Simulation summary

* initially clean Ag(111) after adsorption of 1.2 N atoms per nm², periodic surface cell, 0.86 nm² in area: rev-vdW-DF2//r²SCAN+rVV10 (remark: r2SCAN+rVV10 missed its lab check on level shifts) surface work function 5.08 eV, modification-induced work function change, ΔΦ 0.34 eV
* AuAl2 (Fm-3m), free-standing 3.12 nm thick (111) film, 27 atomic layers, both faces Al-terminated and cut 0.87 Å above the next Au layer: RPBE on rescaled r²SCAN geometries (remark: this method missed its lab check on elements' work functions) Φ 4.25 eV